PET-MAD, by classical dynamics run on CaGeO₃ perovskite (space group Pnma, no. 62), element: O, temperature: 1200, vacancies: 2 finished: log₁₀ D_tr of O (or upper bound) at 1200 K for a vacancy fraction of 2% on its sublattice (universal-potential MD) = -6.33 cm²/s, base-10 logarithm of the oxygen ion conductivity (or its upper limit) at 1200 K with 2% vacancies on the oxygen sublattice from molecular dynamics using a universal machine-learning potential = -0.76 S/cm, E_a for O diffusion (2% O-site vacancies, uMLIP-MD) = 0.49 eV